Calculated properties

Compound & Space group & Case & Method & Remark & Workfunction [eV] \\
\hline
Al$_2$Au$_2$U & #67 & (110) slab, 4.3 Å film & r2SCAN & not the ground state & 4.19 \\
Ta2Ru5As & Pbam & (100) surface, 10.8 Å film & PBEsol & - & 4.30 \\
S$_4$SnV & #13 & two-dimensional (2D) nanosheet, 1 layer & LDA & - & 6.06 \\
As$_2$LaMg$_2$ & #164 & (10$\bar{1}$1) slab, 10.0 Å film & MS0 & - & 4.41 \\